[rev-vdW-DF2//r2SCAN+rVV10] bulk LiF (Fm-3m), etch reaction LiF(s) + Hhfac(g) → Li(hfac)(g) + HF(g) (remark: only r2SCAN+rVV10 has a lab check's verdict): ΔE_overall per atom removed = 1.72 eV
[LDA] rock salt GaN with Sc on 41.7% of the cation sites, stress-free, one quasi-random Ga28Sc20N48 cell (remark: the same calculation in r2SCAN+rVV10 missed its lab check): energy difference from the wurtzite phase, E − E_wurtzite = 222.7 meV per formula unit
[r2SCAN+rVV10] CF3 adsorbed on bare Rh(111), coverage 1.01 per nm², intact: min. d(C–Rh), adsorbate C to surface Rh = 2.01 angstrom, largest change in C-F bond length on adsorption = 0.044 angstrom
[ωB97M-V//ωB97X-D3(BJ)] gaseous ZrF2(OH)⁻, anion of: difluoro(hydroxo)zirconium: 2S+1 (ground state) = 1
[rev-vdW-DF2] Ti(CH3CH(CH3)O)2(NH) adsorbed on N/Ti-terminated TiN(100) (remark: this method missed its lab check): ΔE_form, energy zero set by solid Ti and CH₄, H₂O, NH₃ and H₂ gases = -0.39 eV
[r2SCAN] pristine (110) surface of CsCl-type ScAl, primitive in-plane cell (remark: not checked against measurements; the bare face reconstructs in a wider cell): electron interband reflection coefficient = 0.00
[LAK on r2SCAN geometries] amorphous InZnO_x (In/Zn = 5/1), In atom (neighbours O at 2.05, 2.12, 2.22 and 2.34 Å; nearest metal In at 3.24 Å; 3.77 Å from the defect) with the most spin in its sphere at an O vacancy holding one H (charge 0; as H on metal; the missing O was bonded to 3 In and 1 Zn; nearest metals Zn at 2.1 Å, In at 2.1 Å, In at 2.2 Å, In at 2.4 Å and In at 3.4 Å) (remark: not checked against measurements; a learned potential made the glass; it may ionize in a larger cell; the isotropic part lacks core polarization; this form is never the stable one in HSE06): Fermi contact term for ¹¹⁵In = 4354 MHz, principal hyperfine parameter A_ii of ¹¹⁵In (smallest in magnitude) = 4255 MHz, second-strongest principal hyperfine coupling to the indium-115 nucleus = 4261 MHz, ¹¹⁵In A-tensor principal value (largest by absolute value) = 4546 MHz
[r2SCAN-D4//ωB97X-D3(BJ)] loss of C₂H₄ from TaCl₅(C₂H₄) to give TaCl₅ in the gas phase (remark: not checked against measurements): BDE(0 K) = 0.27 eV
[optB88-vdW//rev-vdW-DF2] reaction Al(Me-amd)(CH3)* → Al(Me-amd)* + CH3* on Al-terminated θ-CuAl2(001) precovered with 8.2 N per nm², 1.46 nm² cell, Me-amd: N,N'-dimethylacetamidinate (remark: this method puts whole depositions too far uphill; the surface itself rearranges; the search may have missed a lower arrangement of the layer; may include a further rebuilding of the surface): Δ_rE for separately adsorbed species = 1.10 eV
[RPBE//rev-vdW-DF2] reaction Ta(CH3NCH2)(N(CH3)2)4* → Ta(N(CH3)2)4* + CH3NCH2* on Si-terminated TaSi2(10-12) (remark: an earlier saddle may be higher): forward barrier E_a,fwd, referenced to the adsorbed reactant = 1.30 eV
[RPBE ΔSCF on r2SCAN+rVV10 geometries] (0001) face of ruthenium with 25% of its hcp hollows filled by oxygen in a 2×2 superstructure, N atom (in C6H18N3Sn; bonded to 2 C and Sn; N-C 1.45 Å, N-Sn 2.06 Å) of reacted Sn(NMe2)4 (split into C6H18N3Sn (on Ru) and C2H6N (on Ru)), θ = 0.99 nm⁻² (remark: not checked against measurements; other products may be lower): Fermi-referenced nitrogen 1s binding energy plus the adsorbate-free surface's work function, minus the 1s binding energy of nitrogen bonded to 2 C and Sn in gaseous Sn(NMe2)4 = -0.67 eV
[transition-state theory on rev-vdW-DF2//r2SCAN+rVV10] amorphous Al₂O₃ film surface with an areal OH density of 7.2/nm², reaction O-H* + MoO2Cl2 → O-MoO2Cl* + HCl at a full inhibitor layer of HCOOH (bound by HCOOH + OH* → CHO2* + H2O; 4.5 per nm²), 1.11 nm² supercell, gas pressure 10 Pa (remark: not checked against measurements; an unconfirmed saddle; one patch of a glass that a learned potential made; the slab has a lower form; with estimated vibrations): log10(net TOF / s⁻¹) at 250 °C, without competing reactions = -10.2, log10(net TOF / s⁻¹) at 400 °C, without competing reactions = -8.1, log10(net TOF / s⁻¹) at 550 °C, without competing reactions = -6.7